Calculated properties

Sr$_{2}$Ga (C2/m, No. 12); r2SCAN, from the Fermi surface; mean plasma frequency 2.10 eV
zinc-blende magnesium selenide; Boltzmann equation in r2SCAN; share of the lattice thermal conductivity that is tunnelling between modes at 300 K by the Boltzmann equation in r2SCAN 1.00 %; ratio of the best direction's lattice thermal conductivity to the worst's at 300 K by the Boltzmann equation in r2SCAN 1.00; lattice thermal conductivity in its worst direction at 300 K by the Boltzmann equation in r2SCAN 26.86 W/(m K); mean width of the phonons, as a share of their frequency, at 300 K by the Boltzmann equation in r2SCAN 0.70 %; mean lattice thermal conductivity in r2SCAN at 300 K 26.9 W/(m K)
MoO(PO$_{4}$) (Cc, No. 9), temperature: 300; Boltzmann equation in PBEsol (remark: without scattering by spins); mean lattice thermal conductivity at 300 K by the Boltzmann equation in PBEsol 4.16 W/(m K); lattice thermal conductivity in its worst direction at 300 K by the Boltzmann equation in PBEsol 2.44 W/(m K); ratio of the best direction's lattice thermal conductivity to the worst's at 300 K by the Boltzmann equation in PBEsol 2.49
Nd$_{4}$OsIn (F$\bar{4}$3m, No. 216); r2SCAN meta-GGA (remark: 4f moments left out); net moment 0.00 μB/atom
Ta$_{2}$W$_{5}$ (I4/mmm, No. 139); r2SCAN meta-GGA; energy of formation -0.10 eV/atom
Sc2TeS2 (Immm); AMSET without the carriers' screening of phonons (r2SCAN's bands fitted to HSE06's, with spin-orbit coupling); share of polar phonons in the pure crystal's scattering of electrons at 600 K 96 %; ratio of the best axis's peak power factor with electrons at 600 K by AMSET to the worst axis's at that doping 2.2; peak power factor with electrons at 600 K by AMSET along the best axis 20.1 μW/(cm K²); conductivity with 10¹⁹ electrons per cm³ at 600 K by AMSET 24 S/cm; mobility with 10¹⁹ electrons per cm³ at 600 K by AMSET 15 cm²/(V s)
Ba2Sc2O5 (Pbam); r2SCAN meta-GGA; density 5.24 g/cm³; energy above competing phases 18 meV/atom; cohesive energy 6.34 eV/atom
strontium polonide (SrPo) (Fm$\bar{3}$m, No. 225); HSE06 hybrid DFT; lattice thermal conductivity along a at 300 K by the Boltzmann equation in HSE06 5.60 W/(m K); lattice thermal conductivity along b at 300 K by the Boltzmann equation in HSE06 5.60 W/(m K); lattice thermal conductivity along c at 300 K by the Boltzmann equation in HSE06 5.60 W/(m K); free path beyond which half of the heat is carried at 300 K by the Boltzmann equation in HSE06 28.2 nm; mean lattice thermal conductivity with one isotope of each element at 300 K by the Boltzmann equation in HSE06 5.61 W/(m K); share of the heat-carrying phonons' scattering that is by four-phonon collisions at 300 K by the Boltzmann equation in HSE06 14.8 %
ordered ZnSnAs$_{1.5}$P$_{0.5}$(110) slab (C2, No. 5); r2SCAN+rVV10 (remark: may be polar); surface energy 0.96 J/m2
Dy$_{2}$Te$_{4}$O$_{11}$ (C2/c, No. 15); HSE06 hybrid DFT (remark: 4f levels left out); calculated band gap 4.72 eV
Sc$_{2}$GeAs (Cmcm, No. 63); r2SCAN meta-GGA; bulk modulus 92 GPa
Ag$_{2}$CdSiSeS$_{3}$ (Cm, No. 8); HSE06 hybrid DFT; calculated least direct gap 2.04 eV
Y4AsTe3 (Cmmm); r2SCAN+rVV10; net moment 0.00 μB/atom
Ti$_{2}$NbO$_{6}$ (P4$_{2}$/mnm, No. 136); r2SCAN meta-GGA; largest atomic moment 0.27 μB; magnetisation 0.12 T; size of the spin polarisation at Fermi level 90 %; lead of parallel spins over the best other order 12 meV per magnetic atom
YMo$_{2}$SbO$_{9}$ (C2/c, No. 15); r2SCAN+rVV10; calculated band gap 3.39 eV
AgZn$_{2}$InTe$_{4}$ (I$\bar{4}$2m, No. 121); HSE06 hybrid DFT; lattice thermal conductivity in its best direction at 300 K by the Boltzmann equation in HSE06 4.30 W/(m K)
Sr4Cu2O7 (Cmmm); r2SCAN+rVV10 with the gap of HSE06, with independent particles; film's extinction coefficient k at 633 nm 0.00; film's refractive index n at 633 nm 2.14
Hf$_{3}$Si$_{2}$ (P4/mbm, No. 127); r2SCAN meta-GGA; shear modulus 105 GPa; Young's modulus 256 GPa
YInSe$_{3}$ (Pnma, No. 62); r2SCAN+rVV10; density 6.14 g/cm³; energy above competing phases 72 meV/atom; cohesive energy 4.38 eV/atom
ordered AgAlTe$_{0.5}$Se$_{1.5}$ (C2, No. 5); HSE06, with r2SCAN's spin-orbit correction; calculated band gap in the photodiode 2.10 eV
Cu$_{2}$BeSiTe$_{4}$ (I$\bar{4}$2m, No. 121); phonons at Γ and the response to a field (r2SCAN); static permittivity, as AMSET was given it 12.1; polar phonon's effective energy 39 meV
Pd4Au (I4/m); r2SCAN meta-GGA; volume 15.4 Å³/atom
triclinic Mn$_{4}$Al$_{11}$(01$\bar{1}$) slab; r2SCAN meta-GGA; work function 4.25 eV
La$_{4}$Mg$_{3}$Al (R$\bar{3}$m, No. 166); r2SCAN meta-GGA; energy of formation -0.19 eV/atom